Computed values

We ran r2SCAN+SOC on Cs₂TcF₆ in #164 (remark: doubtful: the average over energy may be far from the value at the Fermi level itself, and can even change the other way) and found that its density of states within about 0.2 eV of the Fermi level is 1.555 states/eV per atom.
We ran DFT-PBEsol on a (110) film of Hf2Au3Cu (about 7 Å thick, with Pd for the outermost Au) and found that its density of states within about 0.2 eV of the Fermi level is 0.598 states/eV per atom.
When SrAu2Zn2 in I4/mmm is calculated with r2SCAN+D3(BJ), the density of states within about 0.2 eV of the Fermi level is 0.392 states/eV per atom.
When a (010) slab of Nb₈Fe in #69 (9.7 Å film) is calculated with DFT-HSE06, the density of states within about 0.2 eV of the Fermi level is 0.737 states/eV per atom.